Simulation summary

At the r2SCAN+rVV10 level, the (101) surface of tetragonal RbReO₄ (rubidium rhenium oxide) (I4₁/a) shows a surface energy of 0.29 J/m2.